DFT results

- V6Sr4O13 in I-43m: r2SCAN calculated gap between filled and empty bands at the mesh's k-points, which can be wider than the band gap (0 if under 0.1 eV) 0.45 eV